We ran DFT-PBEsol on a tetragonal GeScTa(001) slab (P4/nmm) and found that its vacuum work function is 2.76 eV.
We ran HSE06 with spin-orbit coupling where it matters, at 300 K on cubic Bi12O20Sn (I23) and found that its electron density-of-states effective mass (HSE06) is 1.72 m0.